formula, space group, case, functional, remark, substitution energy [eV]
Ga2AgRhLa, "Cmme, orthorhombic", "Li-on-Ag substitution (Li_Ag), 1 in 6", AM05, doubtful: it includes the strain energy of another functional's geometry, 0.1